Computed values

When BaPbTaNbO6 [F-43m] is calculated with GGA-PBEsol, the bulk modulus B is 194 GPa.
When In5As4Sb [R-3m, no. 166] is calculated with PET-OMAD-S (machine-learned potential), the bulk modulus B is 62 GPa.